First-principles data

formula	space group	method	remark	result
RbHTe	Amm2, orthorhombic	r2SCAN+rVV10	-	4p-projected electron count per Rb site in the occupied bands 6.0; centroid of the occupied Rb 4p PDOS (E_VBM = 0) -11.28 eV; 1s-projected electron count per H site in the occupied bands 1.0; centroid of the occupied H 1s PDOS (E_VBM = 0) -7.29 eV; 5s-projected electron count per Te site in the occupied bands 1.8; centroid of the occupied Te 5s PDOS (E_VBM = 0) -10.13 eV
Rb₂Ac₂NpS₆	C2/m, monoclinic	r2SCAN+rVV10	-	mean Bader effective charge Q_B of Rb 0.82 e; mean Bader effective charge Q_B of Ac 2.06 e; mean Bader effective charge Q_B of Np 2.07 e; mean Bader effective charge Q_B of S -1.31 e
CuFeCl₄	P4̄2c, tetragonal	r2SCAN+U+rVV10 shifted to the HSE06 gap	-	real part of the refractive index at 589 nm with the electric field perpendicular to c 3.32; refractive index along the c axis at 589 nm 4.64
Cr₂S₂BrCl	Pmm2, orthorhombic	r2SCAN+rVV10	-	energy above the convex hull 2 meV/atom; cohesive energy of the solid 3.92 eV atom⁻¹; density 3.72 g/cc
BaPt3Ge2	C2/m	r²SCAN	-	4p-projected electron count per Ge site in the occupied bands 3.0; Ge 4p-band center vs. E_F (occupied states) -3.82 eV
MgAu₅In₂	I4/mmm, tetragonal	r²SCAN	-	mean Bader effective charge Q_B of Mg 1.65 e; mean Bader effective charge Q_B of Au -0.61 e; mean Bader effective charge Q_B of In 0.70 e
Sc6Mg5Ge	Cmmm	r²SCAN	metallic, and in good metals electrons carry most of the heat	B/G 1.77; longitudinal speed of sound 5.83 km s⁻¹; sound velocity v_T (shear mode) 3.31 km s⁻¹; Debye sound velocity v_D 3.68 km s⁻¹; Debye characteristic temperature 390 K; minimum lattice thermal conductivity 0.88 W/mK
KLi₂AcCl₆	R3, rhombohedral	r2SCAN+rVV10	-	calculated E_gap 5.47 eV
SnP2Se6	R3	r2SCAN+rVV10	-	B/G 1.42; longitudinal speed of sound 3.02 km s⁻¹; sound velocity v_T (shear mode) 1.82 km s⁻¹; Debye sound velocity v_D 2.01 km s⁻¹; Debye characteristic temperature 202 K; minimum lattice thermal conductivity 0.42 W/mK
A15 Nb₃Ir	-	r²SCAN	-	bulk modulus 234 GPa
SrZnGe₃	I4mm, tetragonal	r²SCAN	-	ε″ (interband, 3 eV) 20; ε″ (interband, 5 eV) 6.4
CoCuGa2	P4/mmm	r²SCAN	-	zz component of the Co electric-field-gradient tensor in its principal axis system -1.03 ×10²¹ V/m²; cobalt electric field gradient (EFG) asymmetry parameter 0.00; absolute value of the nuclear quadrupole coupling constant of cobalt 10.5 MHz; highest pure quadrupole resonance frequency of cobalt 2.24 MHz; zz component of the Cu electric-field-gradient tensor in its principal axis system -2.33 ×10²¹ V/m²; copper electric field gradient (EFG) asymmetry parameter 0.00